With r2SCAN with HSE06 band edges, we obtain for Ge replacing Se (GeSe) in ordered Mg0.125Zn0.875Se in F-43m (ordered alloy, 16e site, 4 Zn neighbours at a mean 2.47 Å) (remark: may be too deep; such peaks were too low in GaN) a PL peak position for radiative electron capture by the +1 charge state of 1.08 eV. Calculations on Ba on Sc's site in cubic Sc2O3 in Ia-3 (on the 8a site with 6 O neighbours at a mean 2.12 Å) with r2SCAN with HSE06 band edges + a polaron self-interaction correction (remark: a charge may not be stable; such peaks were too low in GaN; this method missed its lab check on levels) yield a PL peak position for radiative electron capture by the 0 charge state of 3.34 eV. Calculations on Sb replacing Ga (SbGa) in ordered Ga0.25Al0.75P in P-43m (chemically ordered alloy) with r2SCAN with HSE06 band edges (remark: such peaks were too low in GaN) yield a PL peak position for radiative electron capture by the +2 charge state of 0.97 eV. With r2SCAN with HSE06 band edges, we obtain for W replacing Zn (WZn) in ordered inverse spinel zinc orthostannate in P4122 (site 4a, first coordination shell 6 × O, average site–O distance 2.13 Å) (remark: a lower state may be missing; an unsure finite-size correction; such peaks were too low in GaN) a PL peak position for radiative electron capture by the +4 charge state of 1.15 eV. With r2SCAN+rVV10 with HSE06 band edges, we obtain for Mg at an interstitial site (Mg_i) in ordered AlSb0.75As0.25 in P-43m (chemically ordered alloy) (remark: a lower state may be missing; the guest may have taken a host atom's site; such peaks were too low in GaN) a PL band maximum ħω_max for radiative capture of a VBM hole in charge state 0 of 0.63 eV. Calculations on Ce replacing Y (CeY) in YAl3N4 in Cm (chemically ordered alloy) with r2SCAN with HSE06 band edges (remark: such peaks were too low in GaN; not checked against measurements) yield a PL band maximum ħω_max for radiative capture of a VBM hole in charge state 0 of 2.03 eV. With r2SCAN with HSE06 band edges, we obtain for interstitial Mo in Al7BN8 in Cm (an ordered alloy) (remark: a lower state may be missing; such peaks were too low in GaN) a PL peak position for radiative electron capture by the +1 charge state of 1.98 eV. Calculations on Zn replacing Hf (ZnHf) in ordered Hf0.5Zr0.5O2 in P21 (chemically ordered alloy) with r2SCAN with HSE06 band edges (remark: such peaks were too low in GaN) yield a PL peak position for radiative electron capture by the +2 charge state of 1.33 eV. Calculations on Co on Bi's site in BiSbTe3 in P2/m (an ordered alloy) with r2SCAN+rVV10 with HSE06 band edges (remark: an unsure finite-size correction; a charge may not be stable; such peaks were too low in GaN; this method missed its lab check on levels) yield a PL band maximum ħω_max for radiative capture of a VBM hole in charge state -2 of 0.34 eV. With r2SCAN with HSE06 band edges, we obtain for N at an interstitial site (N_i) in ordered ZnSe0.25S0.75 in P-43m (chemically ordered alloy) (remark: a lower state may be missing; such peaks were too low in GaN) a PL peak position for radiative electron capture by the +1 charge state of 1.49 eV. Calculations on Ag on Ba's site in rhombohedral BaTiO3 in R3m with r2SCAN with HSE06 band edges + a polaron self-interaction correction (remark: a charge may not be stable; such peaks were too low in GaN; this method missed its lab check on levels) yield a PL peak position for radiative electron capture by the 0 charge state of 1.87 eV. With r2SCAN with HSE06 band edges, we obtain for Nb replacing Mg (NbMg) in ordered Mg0.5Zn0.5O in Pmc21 (chemically ordered alloy) (remark: an unsure finite-size correction; such peaks were too low in GaN) a PL band maximum ħω_max for radiative capture of a VBM hole in charge state +2 of 1.38 eV. Calculations on Ba replacing Dy (BaDy) in dysprosium(III) oxide (Dy2O3) in Ia-3 (site 8a, first coordination shell 6 × O, average site–O distance 2.28 Å) with r2SCAN with HSE06 band edges + a polaron self-interaction correction (remark: a charge may not be stable; such peaks were too low in GaN; this method missed its lab check on levels) yield a PL peak position for radiative electron capture by the 0 charge state of 3.22 eV. With r2SCAN with HSE06 band edges, we obtain for Bi replacing La (BiLa) in rhombohedral lanthanum aluminum oxide in R-3c (remark: a less sure level; a charge may not be stable; such peaks were too low in GaN) a PL band maximum ħω_max for radiative capture of a VBM hole in charge state -1 of 3.98 eV. With r2SCAN+rVV10 with HSE06 band edges, we obtain for interstitial Fe in Al2SbAs in P-4m2 (an ordered alloy) (remark: a lower state may be missing; such peaks were too low in GaN) a PL band maximum ħω_max for radiative capture of a VBM hole in charge state 0 of 0.95 eV. With r2SCAN with HSE06 band edges, we obtain for Re on Al's site in luzonite Ga3AlAs4 in P-43m (an ordered alloy) (remark: such peaks were too low in GaN) a PL peak position for radiative electron capture by the +1 charge state of 1.19 eV.